Simulation summary

MACE-MPA-0 (machine-learned potential) run on rhombohedral CdGeSeTe (space group No. 160) (remark: without LO-TO splitting) finished: highest phonon wavenumber at q = 0 (without LO–TO splitting) = 156 1/cm